TaScPb2O6 (P4/mmm) was studied in mBJ (remark: doubtful), where its harmonic average of the effective mass of holes over crystal directions equals 0.632 m_0.
Within r2SCAN, BaPb2Te3 (P-3m1) (+0.5% biaxial strain in the (0001) plane) is found to have a harmonic average of the effective mass of holes over crystal directions of 0.337 m_0, a median photon energy of the optical transitions of 3.195 eV, a total energy per atom referenced to zero strain of 0.255 meV/atom and an avg. in-plane stress (+ = tension) of 0.226 GPa.
Within PBEsol, Zn5CdSSe5 (P3m1) (-2.4% uniaxial deformation along [11-20]) is found to have a harmonic average of the effective mass of holes over crystal directions of 0.269 m_0, a total energy per atom referenced to zero strain of 3.198 meV/atom and an applied uniaxial stress (σ > 0 for tension) of -1.786 GPa.
Sc2VPO8 (I-4m2) (at 3 GPa) was studied in r2SCAN, where its harmonic average of the effective mass of holes over crystal directions equals 5.177 m_0.
Within rev-vdW-DF2, LuAlH6 (R-3m) (at 8 GPa) (remark: doubtful) is found to have a harmonic average of the effective mass of holes over crystal directions of 0.403 m_0.
Within PBEsol, BiKCl6 (R-3m) (remark: doubtful) is found to have a harmonic average of the effective mass of holes over crystal directions of 1.665 m_0.
C7H4NiO2S7 (C2/c) (pressure: 1 GPa) was studied in r2SCAN (remark: doubtful), where its harmonic average of the effective mass of holes over crystal directions equals 5.172 m_0.
C5H5FBrN (P21/m) (pressure: 3 GPa) was studied in r2SCAN+D4, where its harmonic average of the effective mass of holes over crystal directions equals 1.831 m_0.
Within r2SCAN+rVV10, WMoS2Se2 (P-6m2) is found to have a harmonic average of the effective mass of holes over crystal directions of 0.788 m_0.
KLiSO4 (I-4) was studied in TASK (remark: doubtful), where its harmonic average of the effective mass of holes over crystal directions equals 8.960 m_0.
CdPbSe2 (Amm2) was studied in TASK (remark: doubtful: the gap is so narrow that the bands may be inverted), where its harmonic average of the effective mass of holes over crystal directions equals 0.179 m_0.
Within r2SCAN, Mg2SnSiAs4 (I-4) is found to have a harmonic average of the effective mass of holes over crystal directions of 0.298 m_0 and a median photon energy of the optical transitions of 4.188 eV.